{"formula": "C₂₄H₁₆S₂", "sg": "#14", "xc": "HSE06+D3", "min. C–1NN distance [Å]": 1.083, "maximum first-shell C–neighbour separation r_max [Å]": 1.495}
{"formula": "Ti₆C₃N₂", "sg": "#12", "xc": "DFT (r2SCAN)", "min. C–1NN distance [Å]": 2.033, "maximum first-shell C–neighbour separation r_max [Å]": 2.191}
{"formula": "Zr₆CN₄O", "sg": "#5", "xc": "DFT (r2SCAN)", "min. C–1NN distance [Å]": 2.232, "maximum first-shell C–neighbour separation r_max [Å]": 2.283}
{"formula": "Ti₂Ta₂Nb₂C₃", "sg": "#12", "xc": "DFT (r2SCAN)", "min. C–1NN distance [Å]": 2.137, "maximum first-shell C–neighbour separation r_max [Å]": 2.203}
{"formula": "AgNCO", "sg": "#11", "xc": "r2SCAN+D3(BJ)", "min. C–1NN distance [Å]": 1.194, "maximum first-shell C–neighbour separation r_max [Å]": 1.200}
{"formula": "C₇H₄BrNO", "sg": "#4", "xc": "HSE06+D3", "min. C–1NN distance [Å]": 1.079, "maximum first-shell C–neighbour separation r_max [Å]": 1.431}
{"formula": "C₈H₁₂", "sg": "#15", "xc": "r2SCAN+D3(BJ)", "min. C–1NN distance [Å]": 1.082, "maximum first-shell C–neighbour separation r_max [Å]": 1.532}
{"formula": "C6N4", "sg": "P21/c", "xc": "r2SCAN+D3(BJ)", "min. C–1NN distance [Å]": 1.158, "maximum first-shell C–neighbour separation r_max [Å]": 1.417}
{"formula": "Si₂C₃", "sg": "#12", "xc": "DFT (r2SCAN)", "min. C–1NN distance [Å]": 1.606, "maximum first-shell C–neighbour separation r_max [Å]": 1.928}
{"formula": "Ge₅C₇", "sg": "#8", "xc": "DFT (r2SCAN)", "min. C–1NN distance [Å]": 1.584, "maximum first-shell C–neighbour separation r_max [Å]": 1.999}
{"formula": "CF2OS", "sg": "P21/c", "xc": "HSE06+D3", "min. C–1NN distance [Å]": 1.188, "maximum first-shell C–neighbour separation r_max [Å]": 1.188}
{"formula": "Si2CO6", "sg": "C2", "xc": "DFT-PBEsol", "min. C–1NN distance [Å]": 1.388, "maximum first-shell C–neighbour separation r_max [Å]": 1.390}
{"formula": "Ta₂Nb₂C₅", "sg": "#8", "xc": "DFT (r2SCAN)", "min. C–1NN distance [Å]": 2.143, "maximum first-shell C–neighbour separation r_max [Å]": 2.327}
{"formula": "C₆F₄I₂", "sg": "#14", "xc": "HSE06+D3", "min. C–1NN distance [Å]": 1.336, "maximum first-shell C–neighbour separation r_max [Å]": 1.386}
{"formula": "Ca₂Fe₂Pb₂C", "sg": "#12", "xc": "DFT (r2SCAN)", "min. C–1NN distance [Å]": 1.743, "maximum first-shell C–neighbour separation r_max [Å]": 1.743}
{"formula": "C₅H₈O₃S₂", "sg": "#14", "xc": "HSE06+D3", "min. C–1NN distance [Å]": 1.089, "maximum first-shell C–neighbour separation r_max [Å]": 1.323}